With CCSD(T)//PBE0-D3(BJ), we obtain for the gas-phase reaction AlCl3(thf) → AlCl3 + THF (thf: tetrahydrofuran) a DH_298 (bond dissociation enthalpy) of 155.0 kJ/mol.
Calculations on the gas-phase reaction CoCl2(py) → CoCl2 + pyridine (py: pyridine) with r2SCAN-D4//PBE0-D3(BJ) (remark: this method missed its lab check) yield a DH_298 (bond dissociation enthalpy) of 123.2 kJ/mol.
With r2SCAN-D4//PBE0-D3(BJ), we obtain for the gas-phase reaction AlCl2(NC4H8) → AlCl2 + NC4H8 (NC4H8: pyrrolidino) (remark: not checked against measurements) a DH_298 (bond dissociation enthalpy) of 352.1 kJ/mol.
With ωB97M(2)//PBE0-D3(BJ), we obtain for the gas-phase reaction Hf(OMe)3(OtBu) → Hf(OMe)2(OtBu) + OMe (remark: not checked against measurements) a DH_298 (bond dissociation enthalpy) of 485.1 kJ/mol.